HSE06 with spin-orbit coupling gives PbZn2PI3 (Pm) an overall share of the valence edge's spins on one axis in HSE06 of 94 % and a valley splitting of the valence edge in HSE06 of 0.000 meV.